Calculated properties

r²SCAN+rVV10 gives AlGeTe in R-3m an E_f of -0.3 eV atom⁻¹.

DFT (r2SCAN) predicts that Nb6Cu7 in R-3m has a maximum on-site magnetic moment of 0.67 Bohr magnetons, a net magnetization of 0.14 T, a modulus of the electron spin polarization P(E_F) of 3 % and an energy gain of the FM state over the most stable alternative spin configuration of 33 meV per magnetic atom.

hybrid DFT (HSE06) predicts that ScNbN2 in No. 194 has a theoretical energy gap of 0.4 eV.

RPBE predicts that HfZr4O in C2/c has a ΔE_H (RPBE) of -0.942 eV.

DFT (r2SCAN) predicts that stannite-type copper zinc silicon selenide has a net magnetic moment μ of 0.0 μ_B/atom.

r²SCAN+rVV10 predicts that the (20-1) surface of La3Pt8Ga3 in C2/m has a vacuum work function of 4.3 eV.

DFT (r2SCAN) predicts that Pd5Ga2 in No. 62 (no spin) has an E_f of -0.6 eV atom⁻¹.

DFT (r2SCAN) predicts that LiAlSiO4 in No. 82 (no spin) has an E_f of -3.0 eV atom⁻¹. As measured, LiAlSiO4 (phase not stated) has a formation enthalpy of -2124.2 kJ/mol (298 K).

DFT (r2SCAN) gives Sc6Ni16Ge7 in No. 225 a mass per unit volume of 7.40 g/cm³, an energy relative to competing phases of -24 meV per atom, a cohesive energy of the solid of 4.94 eV atom⁻¹ and a DOS at E_F of 0.66 per eV per atom.

DFT (r2SCAN) predicts that CaV3O6 in No. 71 has a net magnetic moment μ of 0.2 μ_B/atom.

DFT (r2SCAN) gives CoTh2N3 in Immm an E_f of -1.4 eV atom⁻¹.

DFT (r2SCAN) gives LiBa3Ir2O9 in No. 194 (no spin) an E_f of -2.0 eV atom⁻¹.

DFT (r2SCAN) gives Hf5B6 in No. 65 a volume per atom of 12 Å³ per atom.

the RPA on formation and cohesion (on r²SCAN's orbitals) gives Ni2Be in No. 139 a formation energy in the random phase approximation of -0.27 eV atom⁻¹ and an atomisation energy per atom within the random phase approximation (RPA) of 4.17 eV atom⁻¹.

DFT (r2SCAN) predicts that LaTa2N4 in Pnma has a mass per unit volume of 10.55 g/cm³, an energy relative to competing phases of 52 meV per atom, a cohesive energy of the solid of 6.97 eV atom⁻¹ and a DOS at E_F of 0.38 per eV per atom.

hybrid DFT (HSE06) gives α-lithium aluminum hexahydride a theoretical minimum direct band gap of 4.91 eV.

r²SCAN+rVV10 gives gallium antimonide (GaSb) a lowest formation energy of an A_B + B_A antisite defect pair of 1.40 eV.

r²SCAN+rVV10 gives a (101)-oriented Cu4ZrTe4 surface in No. 121 a VBM depth below vacuum of 4.9 eV.

r²SCAN+rVV10 gives defect chalcopyrite zinc aluminum telluride a mass per unit volume of 4.91 g/cm³, an energy relative to competing phases of -24 meV per atom and a cohesive energy of the solid of 3.29 eV atom⁻¹. Measurements on it find a density of 4.95 g/cm³ (defect chalcopyrite (uncertain)).

DFT (r2SCAN) predicts that Ru16Si15Sb in No. 225 has a mass per unit volume of 8.84 g/cm³, an energy relative to competing phases of 74 meV per atom, a cohesive energy of the solid of 5.97 eV atom⁻¹ and a DOS at E_F of 0.14 per eV per atom.

DFT (r2SCAN) predicts that ordered Pd3Cd0.5Zn1.5 in No. 11 has a theoretical energy gap of 0.0 eV.

an optimally tuned hybrid (PBE-based) predicts that Pb2Pa2O7 in No. 1 has a short-range HFX fraction α_SR (tuned) of 19.5 % and a spread of the Wannier function used for tuning of 4.40 Å².

HSE06+D3 predicts that SrCu2GeS4 in No. 121 has a theoretical minimum direct band gap of 1.75 eV, a theoretical band gap in the presence of spin-orbit coupling of 1.75 eV, a mass per unit volume of 4.44 g/cm³ and an energy relative to competing phases of 26 meV per atom. Experiment gives SrCu2GeS4 (trigonal) a band gap of 2.8 eV and a density of 4.12 g/cm³ (from lattice parameters, X-ray).

hybrid DFT (HSE06) gives BaZnAsF in P4/nmm a theoretical energy gap of 1.0 eV.